Calculated properties

We ran optB88-vdW//rev-vdW-DF2 on cyclo[C(CH(CH3)2)CH(O)CHC(CH3)CHCH]* + O* → cyclo[C(CH(CH3)2)CH(O)CHC(CH2)CHCH]* + OH* on Ru(0001) (remark: not checked against measurements) and found that its ΔE_r (each adsorbed species calculated separately) is 0.12 eV.

We ran r2SCAN+rVV10 on the reaction O-H* + HfCpCl3 → O-Hf(C5H5)Cl2* + HCl (HfCpCl3 = trichloro(cyclopentadienyl)hafnium) on amorphous MoO3 with 4.1 × 10¹⁴ OH/cm² (model of Mo native oxide) (supercell area of 1.46 nm²) (remark: not checked against measurements; one patch of a glass that a learned potential made) and found that its energy of the adsorbed products relative to the separated reactants is -0.60 eV, its net reaction energy with reactants and products at infinite separation is 0.01 eV and its byproduct desorption energy, E_des is 0.61 eV.

We ran RPBE//rev-vdW-DF2 on the reaction cyclo[CH2CH2CH2CH2CH]* → cyclo[CH2CH2CH2CHCH]* + H* on Si-terminated HfSi(210) (axes b < c < a) (remark: not checked against measurements) and found that its ΔE_r (each adsorbed species calculated separately) is 0.01 eV.

We ran optB88-vdW//rev-vdW-DF2 on the elementary step MoHCl4* + * → MoCl4* + H* on Mo(110) (remark: this method puts whole depositions too far uphill) and found that its ΔE_r (each adsorbed species calculated separately) is -1.13 eV.

When the reaction Si-CH3 + NH3 → Si-NH2 + CH4 of one molecule with one Si-CH3 bond in hydrogenated amorphous silicon carbonitride (SiCN:H) with 39% H (modelled as Si36N22C28H54) (at one 1.87 Å bond picked as typical, with the attacked Si bonded to 1 N and 3 C, and the leaving C to 3 H and 1 Si at angles of 105°, 113° and 116° to the bond) is calculated with r2SCAN+rVV10 (remark: this method missed its lab check on reaction energies; the glass is a bond-switching model), the ΔE_rxn (vs. free molecule + empty glass, by-product removed to the gas phase, negative = favourable) is -0.81 eV.

When the reaction star-C4* → CCC* + C* on Ni-terminated δ-Ni2Si(100) (axes b < a < c) (star-C4: three bare carbon atoms around a fourth) is calculated with rev-vdW-DF2 (remark: not checked against measurements; the surface itself rearranges), the ΔE_r (each adsorbed species calculated separately) is -0.08 eV.

We ran r2SCAN+rVV10 on the reaction O-H* + SiCl4 → O-SiCl3* + HCl on amorphous SiO2 with a methylated surface, used as a model of SiOCH, having 2.8 Si-CH3 and 1.4 OH per square nanometer (supercell area of 1.45 nm²) (remark: not checked against measurements; one patch of a glass that a learned potential made; the slab may have a lower form) and found that its energy of the adsorbed products relative to the separated reactants is -0.77 eV, its net reaction energy with reactants and products at infinite separation is -0.52 eV and its byproduct desorption energy, E_des is 0.25 eV.

We ran RPBE//rev-vdW-DF2 on cleavage of oxygen from surface-bound HCHO, with CH2 and O both staying adsorbed, on Al3Ta(110) terminated by aluminum (remark: not checked against measurements) and found that its ΔE_r (each adsorbed species calculated separately) is -1.46 eV.